Q: What does PBEsol give for Mo3Hg [Pm-3n]?
A: The density of states within about 0.2 eV of the Fermi level is 0.523 states/eV per atom, the shear modulus (Hill average) is 65.59 GPa, the Young's modulus (Hill average) is 180.6 GPa, the elastic constant C11 is 400.5 GPa, the elastic constant C12 is 165.7 GPa and the elastic constant C44 is 43.49 GPa.

Task: estimate the r2SCAN+SOC result for Nb5W4Co [P4/mmm, No. 123] (+1.5% (100) biaxial strain) (remark: not the ground state; doubtful).
Answer: density of states within about 0.2 eV of the Fermi level 0.705 states/eV per atom

Task: estimate the r²SCAN result for Fe5Ga [P4/mmm, No. 123].
Answer: density of states within about 0.2 eV of the Fermi level 0.632 states/eV per atom, spin polarisation near the Fermi level -48.19 %, shear modulus (Hill average) 57.41 GPa, Young's modulus (Hill average) 153.6 GPa, elastic constant C11 190.9 GPa and elastic constant C12 153.8 GPa

Q: What does r²SCAN give for Zr2Ti2B3 [C2/m] (on the lattice of Zr2Ti2C3)?
A: The density of states within about 0.2 eV of the Fermi level is 0.696 states/eV per atom.